Computed values

When Zn3WN4 in Pmn21 is calculated with r²SCAN, the volume is 12 Å³/atom.
We ran r2SCAN with the gap of HSE06, with independent particles on BaIn2O4 in P21/c, #14 and found that its film's extinction coefficient k at 532 nm is 0.00 and its film's refractive index n at 532 nm is 2.09.